* Ti$_{5}$Pd (Cmmm), W incorporated on the Ti sublattice (W$_\text{Ti}$) (site 2 of 3), 1 in 20: DFT (r2SCAN) substitution energy E$_{sub}$ 0.26 eV
* Ti3AuC (Cmcm), Si substituting for C, 1 in 6: DFT-PBEsol substitution energy E$_{sub}$ 2.69 eV
* TaGeTe$_{4}$, Si incorporated on the Ge sublattice (Si$_\text{Ge}$) in a sheet, 1 in 6: DFT (LDA) (remark: doubtful: it includes the strain energy of another functional's geometry) substitution energy E$_{sub}$ 0.13 eV
* La$_{6}$CoTe$_{2}$ (P31m), Y incorporated on the La sublattice (Y$_\text{La}$) (13-fold site), 1 in 18: r2SCAN+SOC (remark: doubtful: it includes the strain energy of another functional's geometry) substitution energy E$_{sub}$ 0.36 eV
* HfSb$_{2}$ (I4/mcm), Zr incorporated on the Hf sublattice (Zr$_\text{Hf}$), 1 in 8: r2SCAN+SOC (remark: doubtful: it includes the strain energy of another functional's geometry) substitution energy E$_{sub}$ -0.45 eV
* Pt9CuSn2 (P4/mmm), Au substituting for Pt (site 4 of 4), 1 in 18: hybrid DFT (HSE06) substitution energy E$_{sub}$ 0.36 eV
* G-phase MnAl$_{12}$, Co incorporated on the Mn sublattice (Co$_\text{Mn}$), 1 in 4: PET-OMat-S (machine-learned potential) substitution energy E$_{sub}$ 0.36 eV
* SrPt$_{2}$B (P3$_{2}$12), Al incorporated on the B sublattice (Al$_\text{B}$), 1 in 9: DFT (r2SCAN) substitution energy E$_{sub}$ -0.53 eV
* padmaite (PdBiSe), Pt incorporated on the Pd sublattice (Pt$_\text{Pd}$), 1 in 8: MACE-MPA-0 (machine-learned potential) substitution energy E$_{sub}$ 0.00 eV
* SrSnO$_{3}$ (Cmcm), Bi incorporated on the Sn sublattice (Bi$_\text{Sn}$), 1 in 6: SOGGA (remark: doubtful: it includes the strain energy of another functional's geometry) substitution energy E$_{sub}$ 2.59 eV
* Al2O3 (Pbcn), Pd substituting for Al, 1 in 16: hybrid DFT (HSE06) substitution energy E$_{sub}$ 7.89 eV
* La3Ir8In (Cm), Ru substituting for Ir (site 2 of 4), 1 in 24: DFT-PBEsol substitution energy E$_{sub}$ 0.86 eV